When PtCu3 [#139] is calculated with revTPSS (remark: doubtful: it includes the strain energy of another functional's geometry), the energy per atom referenced to the Pm-3m structure is 3.50 meV atom⁻¹.

We ran DFT-LDA on D019 Ti3In [#194] (remark: doubtful: it includes the strain energy of another functional's geometry) and found that its energy per atom referenced to the Pm-3m structure is -2.23 meV atom⁻¹.

When PtPd3 [#65] is calculated with RPA@r2SCAN, the energy per atom referenced to the Pm-3m structure is -32.86 meV atom⁻¹.

When KTaO3 [Pm-3m] (started as P4mm) is calculated with r2SCAN meta-GGA, the energy per atom referenced to the Pm-3m structure is -0.01 meV atom⁻¹, the VRH Poisson's ratio is 0.236, the longitudinal wave velocity of the polycrystalline aggregate is 7.478 km s⁻¹, the transverse wave speed cT in a polycrystalline solid is 4.398 km s⁻¹ and the Debye temperature ΘD from the average sound velocity is 621.0 K. Experiment gives KTaO3 (Pm-3m) a Poisson's ratio of 0.27 and a Debye temperature of 594 K (cubic perovskite, from elastic constants, low-temperature limit).